Calculated properties

| Formula | Symmetry | Case | Theory | Remark | Result | lab value |
|---|---|---|---|---|---|---|
| TiNbAl6 | C2/m | In substituting for Al (next to 8 Al, 1 Nb and 3 Ti), 1 in 18 | PW91 | - | average DOS within approximately ±0.4 eV of the Fermi level 0.328 states/eV per atom | - |
| actinium nitride | P63mc | (10-10) slab, 3.7 Å film | DFT (r2SCAN) | - | surface energy γ 0.75 J/m2 | - |
| Pd2PtFe3 | P4/mmm | (110) slab, 7.7 Å film | DFT (PBEsol) | - | total magnetic moment per atom 1.73 μB per atom | - |
| zircon-type hafnium orthosilicate | - | (110) slab, 11.6 Å film | HSE06@PBE | - | E_vac − E_CBM 2.80 eV | - |
| ordered PbTe0.5S0.5 | R-3m | (11-20) slab, 8.7 Å film | hybrid DFT (HSE06) | - | E_vac − E_CBM 3.32 eV | - |
| TaNbAsP | Imm2 | - | DFT (PBE) | - | atomic volume 16.8 Å³ per atom | - |
| titanium orthosilicate | Cmmm | (100) slab, 6.2 Å film | DFT (PBE) | - | E_vac − E_CBM 4.61 eV | - |
| SrSi2 | R-3m | (11-20) surface, 5.8 Å film | PW91 | doubtful | WF 2.11 eV | - |
| ordered W0.6Mo0.4Si2 | C2/m | (100) slab, 8.3 Å film | DFT (PBE) | - | computed E_gap 0.00 eV | - |
| Cu2InAlO4 | R-3m | neutral Li interstitial, 32-atom cell, from the pure elements | DFT (PBE) | - | defect formation enthalpy ΔHf 0.07 eV | - |
| ordered CaAs2.5P0.5 | Cm | - | DFT (r2SCAN) | - | average DOS within approximately ±0.4 eV of the Fermi level 0.070 states/eV per atom; ΔE_mix vs. C2/m CaAs3 and C2/m CaP3 7.425 meV/atom | - |
| Sb2Te3 | - | sheet | AM05 | - | E_vac − E_CBM 4.18 eV | - |
| Nb3ZrC4 | R-3m | neutral interstitial C, 32-atom cell | optB88-vdW | - | average DOS within approximately ±0.4 eV of the Fermi level 0.326 states/eV per atom | - |
| Zr2CAl MAX phase | P63/mmc | (10-10) slab, 14.2 Å film | DFT (PBE) | - | WF 3.71 eV | - |
| titania | P6222 | (10-11) slab, 3.9 Å film | PBEsol+U | - | E_vac − E_CBM 4.42 eV | TiO2 (phase not stated): electron affinity = 4.1 eV (from conduction band minimum versus vacuum) |
| TaAs | I41md | (100) surface, 3.5 Å film | hybrid DFT (HSE06) | doubtful: the step to a band edge, which was taken from another method's bands, may not hold here | E_vac − E_CBM 4.64 eV | - |
| NiPdGe2 | Pmn21 | (100) slab, 5.3 Å film | DFT (PBEsol) | - | average nearest-neighbor distance ⟨dNN⟩ 2.354 Å; z_max − z_min of the slab's atomic positions 3.549 Å; shortest nearest-neighbor distance 2.296 Å | - |
| thallium arsenic selenide | R3m | - | DFT (PBE) | - | ρ_calc 6.976 g/cm3; average nearest-neighbor distance ⟨dNN⟩ 2.756 Å; cell length a 10.26 Å; mean shortest distance from Se to any other atom 2.429 Å | density = 7.83 g/cm³, a = 9.87, c = 7.094 Å (single crystal) |
| zirconium dioxide | Pnma | (001) slab, 9.7 Å film | DFT (PBEsol) | - | valence band maximum below the vacuum level 6.19 eV | - |
| NiRuSi4 | C2/m | - | DFT (PBE) | - | average DOS within approximately ±0.4 eV of the Fermi level 0.275 states/eV per atom | - |
| SnAlNi4Hf4 | P4/m | - | DFT (PBE) | - | E_f -0.58 eV atom⁻¹ | - |
| Ge5C7 | Cm | - | DFT (r2SCAN) | - | average DOS within approximately ±0.4 eV of the Fermi level 0.162 states/eV per atom | - |
| ordered Cd0.5Zn0.5Se | P3m1 | (11-20) slab, 4.1 Å film | HSE06@PBE | - | E_vac − E_CBM 3.36 eV | - |
| ZrCuSiP | P4/nmm | neutral P interstitial, 32-atom cell | DFT (PBEsol) | - | largest displacement of a host atom 2.055 Å | - |